When O vacancy with 2 added H atoms near the monoclinic HfO<sub>2</sub>(001)/amorphous SiO<sub>2</sub> interface (defect depth 1.5 Å from interface 1, host m-HfO<sub>2</sub>) is calculated with r²SCAN (remark: one site in one model; a metastable level in HSE06; the passivant doesn't stay bonded at the defect; its depth differs with its charge; the same calculation in HSE06 missed its lab check), the (+3/+2) charge transition level above the VBM of monoclinic HfO<sub>2</sub> is 0.53 eV.